OFR2 run on SrIr₂B₂ in Fddd finished: near-Fermi-level density of states (DOS, window half-width ≈ 0.2 eV) = 0.174 states/eV per atom
v2-sregTM run on MgRh4CoGa2 in P4/mmm finished: near-Fermi-level density of states (DOS, window half-width ≈ 0.2 eV) = 0.705 states/eV per atom, electron spin polarization in an energy window around E_F = -30.52 %, largest local magnetic moment (spin contribution) = 1.977 Bohr magnetons
LDA run on DyAuPb in F-43m finished: near-Fermi-level density of states (DOS, window half-width ≈ 0.2 eV) = 5.893 states/eV per atom, Fermi velocity averaged over the Fermi surface = 0.317 10⁵ m/s, electron spin polarization in an energy window around E_F = -96.30 %, largest local magnetic moment (spin contribution) = 4.698 Bohr magnetons
HISS run on V₅MnOs₄ in P4/mmm finished: near-Fermi-level density of states (DOS, window half-width ≈ 0.2 eV) = 0.860 states/eV per atom